First-principles data

Crystal & Space group & Theory & Remark & Result \\
\hline
monoclinic Co3(C4O4)2(OH)2 & C2/m & r²SCAN and HSE06 & has imaginary modes & electronic dielectric constant 2.78; refraction index 1.67; Δn 0.143; optical reflectivity at photon energies below E_g 0.062; electronic polarizability 29.1 Å³ per formula unit; wavenumber of the highest-lying longitudinal polar phonon 3806 cm⁻¹ \\
rhombohedral GaSb3(PO4)6 & R3 & HSE06 & - & electronic dielectric constant 2.70; refraction index 1.64; Δn 0.006; optical reflectivity at photon energies below E_g 0.059; electronic polarizability 38.0 Å³ per formula unit \\
monoclinic BaSe2O5 & P21/c & r²SCAN & - & electronic dielectric constant 3.33; ionic dielectric constant 6.04; refraction index 1.82; Δn 0.037; optical reflectivity at photon energies below E_g 0.085; electronic polarizability 13.7 Å³ per formula unit \\
tetragonal Zr2TiPt4Sb4 & I-42m & HSE06 & - & electronic dielectric constant 15.6; refraction index 3.94; Δn 0.088; optical reflectivity at photon energies below E_g 0.355; electronic polarizability 49.1 Å³ per formula unit \\
cubic Hf3SiO8 & P-43m & HSE06 & - & electronic dielectric constant 4.17; refraction index 2.04; Δn 0.000; optical reflectivity at photon energies below E_g 0.117; electronic polarizability 15.3 Å³ per formula unit \\
MgSn(AsO4)2 & C2/m & HSE06 & - & electronic dielectric constant 3.12; refraction index 1.77; Δn 0.046; optical reflectivity at photon energies below E_g 0.077; electronic polarizability 14.5 Å³ per formula unit \\
triclinic Mg2MnSbO6 & P1 & HSE06 & - & electronic dielectric constant 3.98; refraction index 1.99; Δn 0.135; optical reflectivity at photon energies below E_g 0.110; electronic polarizability 12.6 Å³ per formula unit \\
CuPdF4 & P21/c & HSE06 & - & electronic dielectric constant 2.81; refraction index 1.68; Δn 0.196; optical reflectivity at photon energies below E_g 0.064; electronic polarizability 7.04 Å³ per formula unit \\
Li4P4O8N4H4·4H2O & P-1 & HSE06 & - & electronic dielectric constant 2.33; refraction index 1.53; Δn 0.026; optical reflectivity at photon energies below E_g 0.043; electronic polarizability 25.2 Å³ per formula unit \\
cubic Ba2FeTaO6 & Fm-3m & r²SCAN+U and HSE06 & - & electronic dielectric constant 4.83; ionic dielectric constant 42.7; refraction index 2.20; Δn 0.000; optical reflectivity at photon energies below E_g 0.140; electronic polarizability 17.9 Å³ per formula unit \\
monoclinic CaW2O6 & C2/m & HSE06 & - & electronic dielectric constant 4.59; refraction index 2.14; Δn 0.608; optical reflectivity at photon energies below E_g 0.132; electronic polarizability 15.5 Å³ per formula unit \\
V2Se9 & C2/c & r²SCAN+rVV10 and PBEsol+U & - & electronic dielectric constant 10.0; ionic dielectric constant 3.24; refraction index 3.17; Δn 0.797; optical reflectivity at photon energies below E_g 0.271; electronic polarizability 48.5 Å³ per formula unit \\
monoclinic Ca4Hf4O11 & Pm & r²SCAN & - & electronic dielectric constant 5.19; ionic dielectric constant 28.7; refraction index 2.28; Δn 0.080; optical reflectivity at photon energies below E_g 0.152; electronic polarizability 35.4 Å³ per formula unit \\
CoP2O6 & C2/c & r²SCAN+U and HSE06 & - & electronic dielectric constant 2.67; ionic dielectric constant 3.11; refraction index 1.63; Δn 0.019; optical reflectivity at photon energies below E_g 0.058; electronic polarizability 9.16 Å³ per formula unit \\
monoclinic SrCa2CoF8 & P2/m & HSE06 & - & electronic dielectric constant 2.22; refraction index 1.49; Δn 0.008; optical reflectivity at photon energies below E_g 0.039; electronic polarizability 11.0 Å³ per formula unit \\
Ba2Co(OH)6 & P21/c & r²SCAN+U and HSE06 & - & electronic dielectric constant 3.00; ionic dielectric constant 9.66; refraction index 1.73; Δn 0.012; optical reflectivity at photon energies below E_g 0.072; electronic polarizability 15.3 Å³ per formula unit \\
triclinic Ag2OF3 & P-1 & r²SCAN+rVV10 and HSE06 & - & electronic dielectric constant 4.32; ionic dielectric constant 3.59; refraction index 2.08; Δn 0.599; optical reflectivity at photon energies below E_g 0.123; electronic polarizability 10.3 Å³ per formula unit \\
rhombohedral K2Ti(IO3)6 & R-3 & HSE06 & - & electronic dielectric constant 3.88; refraction index 1.97; Δn 0.023; optical reflectivity at photon energies below E_g 0.107; electronic polarizability 49.0 Å³ per formula unit \\
triclinic UH4C8O6 & P-1 & r²SCAN and r²SCAN+rVV10 & - & electronic dielectric constant 3.37; ionic dielectric constant 1.71; refraction index 1.84; Δn 0.468; optical reflectivity at photon energies below E_g 0.087; electronic polarizability 22.9 Å³ per formula unit \\
orthorhombic BaSn2O3 & Cmcm & r²SCAN & - & electronic dielectric constant 5.46; ionic dielectric constant 7.84; refraction index 2.34; Δn 0.225; optical reflectivity at photon energies below E_g 0.160; electronic polarizability 17.8 Å³ per formula unit \\
BaTeSe3 & Pnma & HSE06 & - & electronic dielectric constant 7.48; refraction index 2.73; Δn 0.133; optical reflectivity at photon energies below E_g 0.216; electronic polarizability 25.5 Å³ per formula unit \\
tetragonal Ba3Sc2O5Te & P4/mmm & HSE06 & - & electronic dielectric constant 4.67; refraction index 2.16; Δn 0.004; optical reflectivity at photon energies below E_g 0.135; electronic polarizability 27.6 Å³ per formula unit \\
tetragonal Cu2ZnSiSe4 & I-4 & HSE06 & - & electronic dielectric constant 7.23; refraction index 2.69; Δn 0.000; optical reflectivity at photon energies below E_g 0.210; electronic polarizability 27.3 Å³ per formula unit \\
monoclinic Gd4Ga2O9 & P21/c & HSE06 & - & electronic dielectric constant 3.57; refraction index 1.89; Δn 0.027; optical reflectivity at photon energies below E_g 0.095; electronic polarizability 23.9 Å³ per formula unit \\